Calculated properties

Compound  System  Method  Remark  Initial-state contribution to the O 1s binding energy shift from the average over O atoms in the defect-free film [eV]  Change in the atom's initial-state O 1s binding energy on introducing the defect [eV]
amorphous phase of In-Ga-Zn-O with 2:1:1 cation stoichiometry  O atom (bonded to 3 Ga and 1 Zn; to 2 Ga and 1 Zn without the defect; 2.80 Å from the defect) at interstitial H (charge -1; as a hydroxyl; nearest metals Ga at 2.4 Å, Ga at 2.7 Å, In at 2.7 Å, Ga at 2.8 Å and Ga at 3.1 Å)  r²SCAN  not checked against measurements; a learned potential made the glass; the structure isn't a minimum in HSE06; it may ionize in a larger cell; metals trap two of the electrons, and in HSE06 such forms are almost never as stable as charge +1; without the cell's charged background, about 0.2 eV higher per unit of positive charge; with the core hole its sign may differ  0.11  0.07
amorphous InGaZnO4  O atom (bonded to 1 In, 1 Ga and 2 Zn; 3.94 Å from the defect) at interstitial H (charge -1; as a hydroxyl; nearest metals Zn at 2.6 Å, Ga at 2.7 Å, In at 2.7 Å, Zn at 2.8 Å and Ga at 2.8 Å)  r²SCAN  not checked against measurements; a learned potential made the glass; metals trap two of the electrons, and in HSE06 such forms are almost never as stable as charge +1; without the cell's charged background, about 0.2 eV higher per unit of positive charge; with the core hole its sign may differ  0.40  0.26
amorphous indium-zinc oxide (1:1 In:Zn)  O atom (bonded to 2 In and 2 Zn; 2.79 Å from the defect) at interstitial H (charge -1; as H on metal; nearest metals Zn at 1.6 Å, Zn at 1.8 Å, In at 2.6 Å, In at 2.8 Å and Zn at 3.2 Å)  r²SCAN  not checked against measurements; a learned potential made the glass; usually not the lowest form at this charge; includes a lasting rearrangement of the glass; without the cell's charged background, about 0.2 eV higher per unit of positive charge; with the core hole its sign may differ  -0.31  0.14
amorphous Ga-Zn oxide (Ga:Zn = 1:5)  O atom (bonded to 1 Ga and 2 Zn; 4.00 Å from the defect) at interstitial H (charge +1; as a hydroxyl; nearest metals Zn at 2.4 Å, Zn at 2.6 Å, Zn at 2.6 Å, Zn at 3.0 Å and Ga at 3.0 Å)  r²SCAN  not checked against measurements; a learned potential made the glass; without the cell's charged background, about 0.2 eV higher per unit of positive charge; with the core hole its sign may differ  -0.41  0.21
amorphous In-Ga-Zn oxide (In:Ga:Zn = 3:1:2)  O atom (bonded to 2 In, 1 Ga and 1 Zn; 3.18 Å from the defect) at an O vacancy holding one H (charge +1; as H on metal; the missing O was bonded to 2 In and 1 Ga; nearest metals In at 2.0 Å, In at 2.4 Å, Ga at 2.4 Å, Ga at 3.2 Å and Zn at 3.5 Å)  r²SCAN  not checked against measurements; a learned potential made the glass; without the cell's charged background, about 0.2 eV higher per unit of positive charge; with the core hole its sign may differ  -0.37  -0.09
a-In2O3  O atom (bonded to 4 In; 3.67 Å from the defect) at an O vacancy (charge +2; the missing O was bonded to 3 In; nearest metals In at 2.5 Å, In at 2.7 Å, In at 2.8 Å, In at 2.9 Å and In at 3.6 Å)  r²SCAN  not checked against measurements; a learned potential made the glass; without the cell's charged background, about 0.2 eV higher per unit of positive charge; with the core hole its sign may differ  0.18  0.18
amorphous phase of In-Ga-Zn-O with 2:2:1 cation stoichiometry  O atom (of a hydroxyl; neighbours Zn at 1.99 Å (which has 4 O), Ga at 2.05 Å (5 O), In at 2.24 Å (4 O); H at 0.977 Å; 0.98 Å from the defect) at interstitial H (charge -1; as a hydroxyl; nearest metals Ga at 2.3 Å, In at 2.4 Å, In at 2.4 Å, Zn at 2.5 Å and Ga at 2.5 Å)  r²SCAN  not checked against measurements; a learned potential made the glass; it may ionize in a larger cell; metals trap two of the electrons, and in HSE06 such forms are almost never as stable as charge +1; without the cell's charged background, about 0.2 eV higher per unit of positive charge; with the core hole its sign may differ  0.29  0.27
amorphous gallium-zinc oxide (5:1 Ga:Zn)  O atom (bonded to 3 Ga; 3.88 Å from the defect) at interstitial H (charge -1; as H on metal; nearest metals Ga at 1.7 Å, Ga at 2.0 Å, Ga at 2.5 Å, Zn at 2.9 Å and Ga at 3.1 Å)  r²SCAN  not checked against measurements; a learned potential made the glass; usually not the lowest form at this charge; without the cell's charged background, about 0.2 eV higher per unit of positive charge; with the core hole its sign may differ  0.36  -0.06
amorphous In-Ga-Zn oxide (In:Ga:Zn = 1:3:6)  O atom (bonded to 1 Ga and 3 Zn; 3.24 Å from the defect) at interstitial H (charge -1; as a hydroxyl; nearest metals Zn at 2.4 Å, Zn at 2.4 Å, In at 2.6 Å, Zn at 2.7 Å and Zn at 2.7 Å)  r²SCAN  not checked against measurements; a learned potential made the glass; metals trap two of the electrons, and in HSE06 such forms are almost never as stable as charge +1; without the cell's charged background, about 0.2 eV higher per unit of positive charge; with the core hole its sign may differ  0.28  -0.40
amorphous indium-gallium oxide (1:1 In:Ga)  O atom (bonded to 3 In and 1 Ga; 2.75 Å from the defect) at interstitial H (charge -1; as H on metal; nearest metals Ga at 1.7 Å, Ga at 2.2 Å, In at 2.3 Å, In at 2.9 Å and Ga at 3.1 Å)  r²SCAN  not checked against measurements; a learned potential made the glass; usually not the lowest form at this charge; includes a lasting rearrangement of the glass; without the cell's charged background, about 0.2 eV higher per unit of positive charge; with the core hole its sign may differ  0.32  -0.08
amorphous phase of In-Ga-Zn-O with 10:1:1 cation stoichiometry  O atom (bonded to 2 In and 1 Zn; 3.39 Å from the defect) at an O vacancy (charge 0; the missing O was bonded to 2 In and 1 Ga; nearest metals In at 1.7 Å, In at 1.8 Å, Ga at 2.2 Å, In at 3.6 Å and Zn at 3.8 Å)  r²SCAN  not checked against measurements; a learned potential made the glass; it may ionize in a larger cell; with the core hole its sign may differ  0.06  0.35
amorphous phase of In-Ga-Zn-O with 3:2:1 cation stoichiometry  O atom (bonded to 1 In, 1 Ga and 1 Zn; 3.27 Å from the defect) at an O vacancy holding two H (charge +2; as one H on metal and a hydroxyl; the missing O was bonded to 2 In and 1 Zn; nearest metals In at 1.9 Å, Zn at 2.3 Å, In at 2.6 Å, Ga at 2.9 Å and Ga at 3.3 Å)  r²SCAN  not checked against measurements; a learned potential made the glass; without the cell's charged background, about 0.2 eV higher per unit of positive charge; with the core hole its sign may differ  -0.29  0.52